First-principles data

CoMo2Ni6 (C2/m) by r2SCAN => EFG Vzz (Mo) 1.10 ×10²¹ V/m², asymmetry parameter of the electric field gradient at Mo 0.56, unsigned quadrupole coupling constant (QCC) of Mo 0.584 MHz, Mo NQR frequency ν_NQR (highest line) 0.166 MHz, EFG Vzz (Co) -2.76 ×10²¹ V/m², asymmetry parameter of the electric field gradient at Co 0.06
C4H10Cl2FeN2 (C2/c) by r²SCAN+rVV10 => EFG Vzz (N) -7.14 ×10²¹ V/m², asymmetry parameter of the electric field gradient at N 0.27, unsigned quadrupole coupling constant (QCC) of N 3.53 MHz, N NQR frequency ν_NQR (highest line) 2.89 MHz, EFG Vzz (Fe) 15.6 ×10²¹ V/m², asymmetry parameter of the electric field gradient at Fe 0.14